Calculated properties

1. adsorbate-free buckled-dimer Si(100)-p(2×2) surface, recoil ejection of Si from the surface, kick along the outward normal to the Si atom, which has 3 Si-Si bonds to the surface and is outermost, 1.18 nm² cell at 0 K: RPBE on r²SCAN geometries (remark: the same calculation in r2SCAN missed its lab check on differences between elements' cohesive energies) frozen-atom removal energy (to take neutral Si far away with every atom frozen) 5.76 eV